DFT results

WC run on ordered Sn₀.₅Si₀.₅O₂ (space group P2₁) finished: calculated largest spacing between adjacent energy levels near the Fermi level = 2.779 eV, calculated HOMO-LUMO energy gap ΔEHL = 2.779 eV
r2SCAN+rVV10 run on ordered TiSe₁.₅Te₀.₅ (space group P3m1), arsenic dopant on a selenium site (site 3 of 3), 1 in 12 finished: density of states within about 0.4 eV of the Fermi energy = 0.534 states/eV per atom
DFT-PBE run on NaLiTa2O6 (space group R3), neutral Ta-on-Li antisite, 40-atom cell finished: mean radial displacement of the defect's first coordination shell (positive outward) = -0.097 Å, maximum atomic displacement in the host lattice = 0.253 Å
RPBE run on ZrCrRu₂ (110) surface (space group P4/mmm), 4.5 Å film finished: density of states within about 0.2 eV of the Fermi energy = 1.220 states/eV per atom, spin polarization near EF = 44.09 %, largest atomic spin magnetic moment = 2.765 Bohr magnetons
HSE06@PBE run on HfSn3S8 (space group P-3m1), sheet, 2 layers finished: ionization potential (IP) = 7.4 eV
DFT (r2SCAN) run on Ti₄NbN₅ (space group C2/m), neutral missing nitrogen atom (next to 1 Nb and 5 Ti), 30-atom cell finished: density of states within about 0.4 eV of the Fermi energy = 0.425 states/eV per atom
DFT-PBEsol run on Sc2InAl3N6 (space group P31m) finished: cell length a = 5.685 Å, c = 5.354 Å
DFT-PBE run on Hf₂N₂ClBr (space group R3m) (remark: doubtful: it includes the strain energy of another functional's geometry) finished: formation energy from the elements = -1.9 eV per atom
DFT-PBE run on MgZn₅O₆ (space group P3m1) finished: direction-averaged hole mass mh (harmonic mean) = 0.606 m₀
WC run on MoSi₃C₄ (11-20) surface (space group P3m1), 7.8 Å film finished: WF = 4.7 eV
HSE03 run on Ni₂TlS₂, slab model of the (101) surface, about 7 Å thick (remark: doubtful: this k-mesh is coarse for a metal) finished: WF = 5.0 eV
DFT (LDA) run on Mg₂PtSi (10-10) surface (space group P6₃/mmc), 7.4 Å film finished: WF = 3.8 eV
vdW-DF-cx run on ordered HfS₁.₅Se₀.₅ (space group P3m1), phosphorus dopant on a sulfur site (site 3 of 3), 1 in 12 (remark: doubtful: it includes the strain energy of another functional's geometry) finished: substitutional energy = 2.6 eV
PET-OMAD-S (machine-learned potential) run on ordered Zr₀.₅Hf₀.₅N (110) surface (space group P4/mmm), 9.1 Å film finished: surface energy σ = 1.4 J/m²
DFT-PBE run on SiC (space group P3m1), phosphorus dopant on a silicon site (site 4 of 5), 20% P finished: cell length a = 3.098 Å, c = 12.46 Å, average bond length at the dopant site (4 nearest neighbors) = 1.854 Å, relative change in mean atomic volume = -1.398 %
DFT-PBEsol run on corundum-type Ti2O3 (space group R-3c) finished: calculated density = 4.679 g cm⁻³, average nearest-neighbor distance = 2.000 Å, cell length a = 5.044 Å, c = 13.89 Å, avg. distance from Ti to its 6 NNs = 2.029 Å; vs experiment: density 4.6 g/cm³ (trigonal), a = 5.139, c = 13.659 Å (D5_1)